| Formula | Case | Method | Remark | Result |
|---|---|---|---|---|
| Mg/Nb-substituted BaTiO3 in the perovskite structure (1 Ti-site Mg and 2 Ti-site Nb per 8 f.u.) | single-domain Cm phase, lowest-energy configuration sampled, clamped at its stress-free lattice, 0 K, pseudocubic axes ordered a ≤ b ≤ c | r²SCAN+rVV10 with PBEsol's Born charges and ε∞ | this method missed its lab check; the cell is polar, so this may be a frozen ferroelectric's response | Tr(ε_static)/3 67.4; ε_a(0) 111; static relative permittivity along the b axis 45.3; static k value in the c direction 45.3 |
| CFO/Ir(100) adsorption system | - | optB88-vdW//rev-vdW-DF2 | the same calculation in rev-vdW-DF2 missed its lab check | formation energy with H2O(g), CH4(g), HF(g) and H2(g) as reference species 1.17 eV |
| MgO | (Ti_Mg–Sc_Mg) defect complex, q = +1, S = 1, near-C2v point group | DD-PBE0 on HSE06 geometries | - | N↑ − N↓ summed over all Mg atoms 0.04 electrons; N↑ − N↓ summed over all O atoms 0.27 electrons; N↑ − N↓ summed over all Sc atoms 0.10 electrons; N↑ − N↓ summed over all Ti atoms 1.59 electrons |
| interstitial H at the coincidence interface of C54 TiSi2(001) with N-terminated wurtzite AlN(000-1) | one solute atom per 0.79 nm², matched at 4:9 surface cells, rotated by 0.1°, AlN strained by 2.5% and 1.9%, with a the shortest axis and c the longest | RPBE | the same calculation in r2SCAN missed its lab check; an idealized interface, with no sites tried inside the AlN; on the faces it's nearly two separate defects; the conductor would break within itself first; the fracture surfaces are metastable; includes a transfer of charge that parted faces wouldn't have | Rice-Wang embrittlement energy per solute atom, signed negative for embrittlers and positive for cohesion enhancers, solute ending up on the AlN fracture surface -2.20 eV |
| reaction Ru(Me-amd)2(CO)2* → Ru(CH3NC(CH3)NCH2)(Me-amd)(CO)2* + H* on Al-terminated RuAl(100) precovered with 1.9 CH3CH(CH2)CH3 per nm² | 1.61 nm² cell, Me-amd: N,N'-dimethylacetamidinate | harmonic transition-state theory on optB88-vdW//rev-vdW-DF2 | the same calculation in rev-vdW-DF2 missed its lab check on clean surfaces' barriers; may be too fast, as any rise to the separated fragments isn't counted | log₁₀ of the forward rate constant k_f (s⁻¹) at 200 °C 0.7; log₁₀ of the forward rate constant k_f (s⁻¹) at 300 °C 2.7; log₁₀ of the forward rate constant k_f (s⁻¹) at 400 °C 4.2 |
| baddeleyite-type HfO2 | (Nb_Hf–Lu_Hf) defect complex, lowest-energy configuration for each charge state | HSE | not checked against measurements | trace of the relaxation volume tensor for q = -1, E_F at the VBM 3.6 Å³; defect relaxation volume in charge state -1 at E_F = E_CBM 3.6 Å³ |
| GaN | (Be_i–In_Ga) defect complex, charge +2, atom: N with 1 Be at 1.63 Å, 3 Ga at 2.02 to 2.03 Å and 1 In at 2.21 Å, 1.6 Å from the defect | r²SCAN ΔSCF | such values missed their lab check | N 1s core-level binding energy shift from the defect-free crystal 1.27 eV; N 1s BE shift due to initial-state effects, relative to the perfect lattice 1.30 eV; ΔE_B(N 1s) due to final-state effects (vs. the pristine host) -0.03 eV |
| a-InZnO (In:Zn = 2:1) | O atom (bonded to 3 In; 1.58 Å from the defect) at interstitial H (charge -1; as a hydroxyl; nearest metals In at 2.5 Å, Zn at 2.5 Å, In at 2.6 Å, In at 2.7 Å and In at 3.0 Å) | LAK on r²SCAN geometries | such values missed their lab check; a learned potential made the glass; it may ionize in a larger cell; metals trap two of the electrons, and in HSE06 such forms are almost never as stable as charge +1 | oxygen-17 quadrupolar coupling C_Q 4.24 MHz |